First-principles data

## 4H-SiC [P63mc], interstitial O atom next to a Be dopant on a Si site, 4H polytype, charge -1, spin 1/2, on the quasi-cubic site of Si, about Cs symmetry, nucleus: Si with 1 O at 1.67 Å and 3 C at 1.83 to 1.87 Å, 2.49 Å from the atom with the most spin
PBEsol on HSE06 geometries results
remark: the isotropic part lacks core polarization
²⁹Si isotropic hyperfine coupling constant: -52.8 MHz
²⁹Si dipolar hyperfine coupling T (A∥ = a_iso + 2T): -2.11 MHz